With PBEsol ΔSCF on r²SCAN+rVV10 geometries, we obtain for a surface Mo atom (bonded to H, O and 10 Mo, and to Ge of the adsorbate; 1.1 Å below the adsorbate-free surface's top heavy atom; one of 2 alike) beside reacted GeH4 (split into GeH3 (on Mo) and H (on Mo)) on Mo(110) with one threefold-site O atom per two top-layer Mo atoms (2×1 periodicity) (at a coverage of 0.89/nm²) (remark: its lab check passed, but had no case like this; other products may be lower) a core-level Mo 3d5/2 binding energy (from the Fermi level, calibrated to one measured line) of 227.98 eV and a core-level Mo 3d5/2 binding-energy shift (relative to the substrate's own line) of 0.09 eV. Calculations on a Mo atom (in ClMoO2; bonded to 2 O and Cl, and to 2 O of the surface) of the adsorbed product of the step O-H* + MoO2Cl2 → O-MoO2Cl* + HCl on hydroxylated monoclinic HfO2(-111), with 2.3 terminal OH and 2.3 bridging OH per nm² (coverage 0.76 per nm²) with PBEsol ΔSCF on r²SCAN+rVV10 geometries (remark: its lab check passed, but had no case like this; its calibration, in a metal, may not carry over; the product may have lower forms; less sure, as electrons probably drifted into a level that the hole pulls down; functionals disagree widely; less sure for a transition metal in a compound) yield a core-level Mo 3d5/2 binding energy (from the vacuum level of the adsorbate-free surface, calibrated to one measured line) of 237.27 eV.